InBNP in Cm, #8 by GGA-PBEsol → density of states N(E) averaged over approximately EF ± 0.2 eV 0.176 states/eV per atom
In in I4/mmm by RPBE → density of states N(E) averaged over approximately EF ± 0.2 eV 0.480 states/eV per atom, average band velocity magnitude at EF 14.02 10⁵ m/s
Sn2SSe2Te in P3m1, #156, under biaxial strain of +2% in the (0001) plane by PBE+D3(BJ) → density of states N(E) averaged over approximately EF ± 0.2 eV 0.223 states/eV per atom, energy relative to the unstrained structure 5.975 meV/atom, average in-plane stress (σxx + σyy)/2 (tensile > 0) 1.765 GPa
TiOCl, sheet by LDA → density of states N(E) averaged over approximately EF ± 0.2 eV 0.471 states/eV per atom
Pb3SiC2 in P3m1, at 3 GPa by GGA-PBEsol → density of states N(E) averaged over approximately EF ± 0.2 eV 0.355 states/eV per atom
VSn2S3Se3 in P3m1, #156, under biaxial strain of -2% in the (0001) plane by LDA → density of states N(E) averaged over approximately EF ± 0.2 eV 0.233 states/eV per atom, spin polarization near the Fermi level 53.58 %, largest single-site spin moment (m_max) 1.315 Bohr magnetons
Mn2PdZn in P4/mmm, #123, +2.4% equibiaxial strain in (001), other strain components zero by GGA-PBE (remark: not the ground state) → density of states N(E) averaged over approximately EF ± 0.2 eV 0.600 states/eV per atom, average band velocity magnitude at EF 4.849 10⁵ m/s, spin polarization near the Fermi level -37.69 %, largest single-site spin moment (m_max) 3.759 Bohr magnetons, energy relative to the unstrained structure 10.40 meV/atom, average in-plane stress (σxx + σyy)/2 (tensile > 0) 4.622 GPa
Ru3NiGeSi3 in Pm by r²SCAN → density of states N(E) averaged over approximately EF ± 0.2 eV 0.362 states/eV per atom
BaAg5 in P6/mmm, #191, using the BaPt5 cell parameters by r²SCAN → density of states N(E) averaged over approximately EF ± 0.2 eV 0.447 states/eV per atom
HfVO4 in P4/mmm, #123 by r²SCAN → density of states N(E) averaged over approximately EF ± 0.2 eV 0.117 states/eV per atom, spin polarization near the Fermi level 99.95 %, largest single-site spin moment (m_max) 1.099 Bohr magnetons
Hf2TiTe6 in P-3m1, #164 by r²SCAN+D3(BJ) → density of states N(E) averaged over approximately EF ± 0.2 eV 0.291 states/eV per atom
MnCo2Ni in Pmm2, #25 by GGA-PBEsol → density of states N(E) averaged over approximately EF ± 0.2 eV 1.520 states/eV per atom, average band velocity magnitude at EF 1.810 10⁵ m/s, spin polarization near the Fermi level 17.34 %, largest single-site spin moment (m_max) 2.217 Bohr magnetons
AgBi in P4/mmm, #123 by PBE+D3 → density of states N(E) averaged over approximately EF ± 0.2 eV 0.391 states/eV per atom, average band velocity magnitude at EF 11.49 10⁵ m/s
Ti4HgPbC2 in P-6m2, #187, under biaxial strain of +1% in the (11-20) plane by r²SCAN+rVV10 → density of states N(E) averaged over approximately EF ± 0.2 eV 0.358 states/eV per atom
Ta2NbWC4 in R3m, #160, [1-100], [11-20] shear strain component = +1.5% by r²SCAN → density of states N(E) averaged over approximately EF ± 0.2 eV 0.332 states/eV per atom
NbSn2O6 in P-3m1, #164, using the NbTi2O6 cell parameters by PBE+U → density of states N(E) averaged over approximately EF ± 0.2 eV 0.404 states/eV per atom